{"compound": "rutile GeO2 with 0.9 substitutions per nm² (2 Br for one O) on its originally clean (110) facet", "system": "1.07 nm² surface cell", "method": "r²SCAN+rVV10", "remark": "from a provisional projection; sensitive to the slab's thickness", "mean Br-Ge ICOHP (added Br bonded to 1 Ge) [eV]": -6.03, "mean Br-Ge bond order ICOBI (added Br bonded to 1 Ge)": 0.85}